a single Nb adatom at a close-packed step of Mo(110) by RPBE -> total-energy difference, adatom at the base of the step minus adatom on the terrace -0.721 eV
hydroxylated wurtzite ZnO(0001) with a bridging OH density of 5.6 × 10¹⁴ cm⁻², C atom (in C6H15InN; bonded to 2 H, C and In) of the adsorbed product of the step O-H* + InMe2(dmp) → O-InMe(dmp)* + CH4 (dmp = 3-dimethylaminopropyl), coverage 0.92 × 10¹⁴ cm⁻² by HSE06 ΔSCF on r²SCAN+rVV10 geometries (remark: its lab check passed, but had no case like this; the slab has an unscreened polarization field; the slab's own field lowers the top's lines by roughly 0.2 eV against the substrate's; the product may have lower forms) -> C 1s core-level binding energy (CLBE, from the surface's pre-adsorption vacuum level, aligned to one measured peak) 287.25 eV
Cl on O's site in amorphous In-Ga oxide (In:Ga = 3:1) by r2SCAN meta-GGA (remark: a learned potential made the glass; not checked against measurements; some sites trap no further electrons; some of its traps are shallow in r2SCAN, and may ionise in a larger cell) -> std. dev. of the charge-state transition level ε(+1/-1) over sites 0.46 eV
hydrogenated a-C containing 36 atom % H (C$_{96}$H$_{54}$ supercell), reaction C=C + NH3 → C(NH2)-CH of one molecule with one C=C bond, at one 1.34 Å bond picked as typical, with the attacked C bonded to 1 H and 2 C, and the double bond's other C to 3 C at angles of 117° and 126° to the bond by rev-vdW-DF2 on r²SCAN+rVV10 geometries (remark: the same calculation in r2SCAN+rVV10 missed its lab check on reaction energies; the glass is a bond-switching model) -> E(product) − E(empty glass) − E(free molecule) 1.42 eV
niobium trialuminide (space group I4/mmm, #139), vacancy-assisted manganese migration, on the Al sublattice, in a pair with one Al vacancy by RPBE on r²SCAN geometries (remark: the same calculation in r2SCAN missed its lab check) -> activation energy of diffusion at a fixed vacancy concentration 1.22 eV
H interstitial in amorphous In-Si-O (In:Si = 14:1), simulation cell of 152 atoms, sample ID 5 by HISS + transition-state theory with r²SCAN prefactors (remark: a learned potential made the glass; the activation energy is too high, to judge by measurements on In-Ga-Zn oxides) -> Arrhenius activation energy of the defect diffusivity (q = +1, 100–400 °C) 1.38 eV, log10 D$_{0}$ (cm²/s), q = +1, 100–400 °C -1.7
Ge(111):H (one H per top Ge atom) after 7.2 nm⁻² of the H is displaced by Cl, periodic surface cell, 1.25 nm² in area by HSE06//r²SCAN+rVV10 (remark: r2SCAN+rVV10 missed its lab check on level shifts) -> vacuum level shift relative to the unmodified surface, referenced to the electrostatic potential deep in the slab 1.78 eV
La-doped, O-deficient Pca2_1 HfO$_{2}$ with La on 6.25% of cation sites and O vacancies on 1.56% (charge-compensating) plus 3.12% (uncompensated) of the O sites, zero external stress, single Hf$_{30}$La$_{2}$O$_{61}$ SQS cell, concerted ferroelectric switching by O migration across the cation layers via Pbcm by GGA-PBEsol (remark: not checked against measurements; an electronic state is unsure) -> energy of the switched state referenced to the as-built state, dopants staying on the same sites 7.0 meV per formula unit
monoclinic hafnia (space group P2$_{1}$/c, #14), Ba$_{\mathrm{Hf}}$, charge -1, spin 1/2, about C1 symmetry, nucleus: Ba with 8 O at 2.38 to 3.27 Å, part of the defect, 4.43 Å from the atom with the most spin by r²SCAN on HSE06 geometries (remark: this charge is never the stable one; the isotropic part lacks core polarization) -> isotropic ¹³⁷Ba hyperfine coupling a 95.6 MHz, anisotropic ¹³⁷Ba hyperfine parameter b (A∥ = a + 2b) 30.4 MHz
pristine (111) facet of Al, ordered monolayer of the alkyne C8H6 (R-C≡CH → RCC* + ½ H2, R = phenyl), surface density 4.15 molecules per nm², 2 in each cell by r²SCAN+rVV10 on rev-vdW-DF2 geometries (remark: not checked against measurements) -> work function of the bare surface 4.15 eV
the reaction AlH(CH3)2* → Al(CH3)2* + H* on Al/Cu-terminated θ-CuAl2(101) by RPBE//rev-vdW-DF2 (remark: this method puts whole depositions too far uphill) -> surface reaction energy ΔE, each adsorbate in its own cell -0.16 eV
aluminum nitride, nearest-neighbor Si$_{\mathrm{Al}}$–V$_{\mathrm{Al}}$ pair, charge -1, spin 1/2, about C1 symmetry, nucleus: N with 3 Al at 1.87 to 1.88 Å, with the most spin by HSE06 hybrid DFT -> ¹⁴N principal hyperfine coupling constant (smallest in magnitude) -7.97 MHz, principal component of A(¹⁴N) with the second-largest magnitude -8.09 MHz, principal ¹⁴N hyperfine coupling constant of largest magnitude 104 MHz, core polarisation term of the ¹⁴N isotropic HFCC -37.0 MHz
F at the Σ9 (114)[1-10] symmetric tilt grain boundary in bcc W, interstitial, 2.35 solute atoms per nm² by r2SCAN meta-GGA -> minimum F-W internuclear distance 2.15 angstrom, Bader-analysis charge state of the fluorine solute (negative = electrons gained) -0.82 e, segregation-induced normal expansion of the grain boundary, relative to the undecorated boundary 0.11 angstrom
Si$_{0.5}$Ge$_{0.5}$(100)-(2×1):H (one H per dimer atom), etch step (*Ge)2(*SiH)Ge• + CHF3(g) → (*Ge)2(*SiH)GeF + CHF2(g) (the dangling bond taking F from CHF3), simulation box with 1.22 nm² in-plane area by transition-state theory on HSE06-D3(BJ)//r²SCAN+rVV10 with a ωB97M-V cluster correction (remark: r2SCAN+rVV10 missed its lab check on barriers; one random arrangement of the alloy; semilocal DFT tends to lower or remove radicals' barriers) -> log10 of the elementary-step rate per free surface site in s⁻¹ from the gas at p = 1 Torr and T = 25 °C -25.8, log10 of the elementary-step rate per free surface site in s⁻¹ from the gas at p = 1 Torr and T = 250 °C -13.4, log10 of the elementary-step rate per free surface site in s⁻¹ from the gas at p = 1 Torr and T = 600 °C -6.5, common logarithm of the rate coefficient in s⁻¹ for crossing the barrier from the adsorbed state at 25 °C -17.8, common logarithm of the rate coefficient in s⁻¹ for crossing the barrier from the adsorbed state at 250 °C -4.6
InF$_{3}$ (01$\bar{1}$2) surface, reaction In(acnac)* + F* + Hacnac(g) → In(acnac)2* + HF(g) (acnac = 4-iminopent-2-en-2-olate) at a top In atom (originally bonded to 6 F), periodic surface cell, 1.17 nm² in area by rev-vdW-DF2//r²SCAN+rVV10 (remark: not checked against measurements; a state may be metastable; crowded by its periodic images) -> energy change on ligand uptake -0.07 eV
amorphous SiO2 with 4.1 OH per nm², band of the torsion of OH bonded to Si (one mode per cell) at the reacting site before the step O-H* + O-Ru(EtCp)* → (O)2Ru* + EtCpH (earlier: Ru(EtCp)(dmpd) binds at O-H and loses dmpd as Hdmpd; dmpd = 2,4-dimethylpentadienyl), 1.5 nm² cell by GGA-PBEsol (remark: such values missed their lab check in r2SCAN+rVV10; one small patch, and a learned potential made the glass) -> harmonic frequency 970 cm^-1
gas-phase dissociation Zr(SiH3)(NMe2)3 → Zr(NMe2)3 + SiH3 by r²SCAN-D4//ωB97X-D3(BJ) (remark: not checked against measurements) -> D_0 2.69 eV
amorphous phase of Ti$_{54}$Al$_{36}$C$_{10}$, simulated melt quench, clamped nuclei by LDA + Kubo-Greenwood on PBEsol geometries (remark: the same calculation in r2SCAN missed its lab check on glasses; some light atoms bonded to each other; a learned potential made the glass) -> ρ(T → 0) 197 μΩ-cm
Si-O bond-breaking step in the etching of borosilicate glass by aqueous H$_{3}$PO$_{4}$ + H$_{3}$O⁺ (cluster model Si(OH)$_{3}$-OB(OH)$_{2}$), microsolvated by 3 additional H2O, c(preassociated etchant) = 1 mol/L, associative path by ωB97M-V/C-PCM//B3LYP-D4 (remark: this method missed its lab check) -> G(reactant complex) − G(separated reactants) at 25 °C 36.8 kJ mol⁻¹, Gibbs free energy change at 25 °C from the separated reactants to transition state 1 (Si-O bond-forming step) 53.1 kJ mol⁻¹, ΔG for forming the first intermediate, an adduct, from the separate reactants at 25 °C 38.6 kJ mol⁻¹, ΔG of TS2 vs. separated reactants (H transfer, 25 °C) 79.1 kJ mol⁻¹, ΔG(IM2) relative to isolated reactants (adduct, T = 25 °C) 66.6 kJ mol⁻¹, Gibbs free energy change from the isolated reactants to transition state 3 (silicon–oxygen bond scission) at 25 °C 68.0 kJ mol⁻¹
V_O–S complex near the Al$_{2}$O$_{3}$/GaN(0001) interface, 0.8 Å into amorphous Al$_{2}$O$_{3}$ from interface 1 (Ga face, (0001), of GaN) by HISS (remark: one site in one model; shallow levels aren't counted; includes a wider rearrangement of the stack) -> equilibrium trap charge state with the Fermi level at E$_{v}$ of GaN 2 e, most stable defect charge when the Fermi energy is at the bottom of the GaN conduction band 0.00 e
the second intermediate in the aqueous cleavage of the Si-N bond of Si(OH)3-NHSiF3 (a cluster model of silicon nitride) by water (helped by H3PO4), 3 further explicit waters, etchant at 1 mol/L, associative path; at this point: adduct by ωB97M-V/SMD//B3LYP-D4 -> Wiberg bond index of the Si–N bond to the leaving group 0.32, IAO charge on the central Si atom 1.87 e, IAO charge q(N) of the leaving atom -1.00 e
amorphous In-Ga-O with In:Ga = 1:5, O atom (bonded to 3 Ga; 3.73 Å from the defect) at an O vacancy holding two H (charge 0; as two H on metals; the missing O was bonded to 3 Ga; nearest metals Ga at 2.0 Å, Ga at 2.1 Å, Ga at 2.5 Å, Ga at 3.4 Å and In at 3.5 Å) by r2SCAN meta-GGA (remark: such values missed their lab check; a learned potential made the glass) -> ¹⁷O quadrupolar coupling constant C_Q 5.85 MHz, EFG asymmetry parameter η 0.27
Si$_{2}$H$_{6}$(ads) → 2 SiH$_{3}$(ads) on Ru(10$\bar{1}$5) with 8.9 preadsorbed O atoms per nm², slab area 1.35 × 10⁻¹⁴ cm² per cell by rev-vdW-DF2 (remark: this method missed its lab check on clean surfaces' barriers; it may split as it lands; the layer rearranges into a higher form than its reference, and a lower one may exist; the search may have missed a lower arrangement of the layer) -> reaction barrier measured from the adsorbed reactant 0.49 eV
BaZrO3 (space group Pm-3m), cubic perovskite structure, in tension along [111], other stresses relaxed by r2SCAN meta-GGA (remark: past the first instability in r2SCAN) -> transverse strain ε$_{⊥}$ orthogonal to [1$\bar{1}$0] and the load under an applied tensile strain of 37.5% -6.3 %, transverse strain ε$_{⊥}$ orthogonal to [1$\bar{1}$0] and the load under an applied tensile strain of 40% -6.5 %, transverse strain ε$_{⊥}$ orthogonal to [1$\bar{1}$0] and the load under an applied tensile strain of 42.5% -6.7 %, transverse strain ε$_{⊥}$ orthogonal to [1$\bar{1}$0] and the load under an applied tensile strain of 45% -6.8 %, transverse strain ε$_{⊥}$ orthogonal to [1$\bar{1}$0] and the load under an applied tensile strain of 47.5% -6.9 %, transverse strain ε$_{⊥}$ orthogonal to [1$\bar{1}$0] and the load under an applied tensile strain of 50% -7.0 %
4H-SiC(0001) with each top-layer Si atom saturated by one H, recoil ejection of C from the surface, θ = 25° from the outward normal, φ random over open azimuths, C with 4 C-Si surface bonds sitting 2.10 Å beneath the highest atom, 0.98 nm² cell, T = 0 K by PBEsol on r²SCAN geometries (remark: not checked against measurements) -> unrelaxed removal energy of neutral C (all atoms fixed) 13.35 eV
Pt(111) under 3% of biaxial tension by GGA-PBEsol -> WF 5.7 eV
gaseous Co(CO)(NO)(PH3), name: carbonyl(nitrosyl)(phosphine)cobalt by G0W0@ωB97X-D3(BJ)//ωB97X-D3(BJ) (remark: not checked against measurements; spin-contaminated) -> electron binding energy of occupied level 25, numbered downward from the highest with degenerate levels taken together 22.0 eV, electron binding energy of occupied level 26, numbered downward from the highest with degenerate levels taken together 22.0 eV, electron binding energy of occupied level 27, numbered downward from the highest with degenerate levels taken together 33.9 eV, electron binding energy of occupied level 28, numbered downward from the highest with degenerate levels taken together 34.8 eV
slab model of the orthorhombic Pca21 ZrO$_{2}$ (101) surface (free-standing, 8 cation layers), c as polar axis, peroxo groups on both surfaces from 1 additional O per 37 Å² on each by r²SCAN+rVV10 (remark: not checked against measurements; it may have no barrier to the lower form; only metastable) -> layer-resolved ECoN, cation layer 1 from the positive (P+) polar surface 5.3, layer-resolved ECoN, cation layer 2 from the positive (P+) polar surface 6.1, layer-resolved ECoN, cation layer 3 from the positive (P+) polar surface 6.4, layer-resolved ECoN, cation layer 4 from the positive (P+) polar surface 6.2, layer-resolved ECoN, cation layer 5 from the positive (P+) polar surface 6.2, layer-resolved ECoN, cation layer 6 from the positive (P+) polar surface 6.3
titanium trialuminide (space group I4/mmm, #139), vacancy-assisted osmium migration, begun from Os on an Al site and an Al vacancy, lowest pair configuration with Os relocated to an Ti site by optB86b-vdW on r²SCAN geometries (remark: the same calculation in r2SCAN missed its lab check) -> activation energy of diffusion at a fixed vacancy concentration 0.86 eV
amorphous SiO2 between Ru(0001) electrodes with 1.1 more O per nm², Ru atom (bonded to 11 Ru at 2.64 to 2.73 Å and 1 Al at 2.77 Å; bonded to the added Al; 2.0 Å into the electrode from the electrode's outer plane) at Al on Ru's site (in the electrode's outer plane) in a stack by LAK ΔSCF on r²SCAN geometries (remark: atoms' shifts narrowly missed their lab check; one small model of the interface) -> Ru 3d XPS binding energy difference (solid vs. Fermi level minus gas-phase RuO$_{4}$ vs. vacuum level) -15.38 eV, Ru 3d binding energy shift with respect to the average peak position within the electrode without the defect -0.16 eV
initially clean GaAs(110) after adsorption of 13.3 O atoms per nm², reaction 1/2 O2(g) → O(surface), periodic surface cell, 1.35 nm² in area by RPBE//r²SCAN+rVV10 (remark: r2SCAN+rVV10 missed its lab check on metals; a rebuilt layer, which a real surface needn't reach) -> average reaction energy from zero to this coverage -2.07 eV, interval-averaged reaction energy (coverage from 8.9/nm² to the current coverage) -1.99 eV
reaction Hf(CH3O)(MeCp)2(NH3)* → Hf(CH3O)(MeCp)2* + NH3* on Hf/N-terminated HfN(100) by RPBE//rev-vdW-DF2 -> reaction barrier measured from the adsorbed reactant 0.60 eV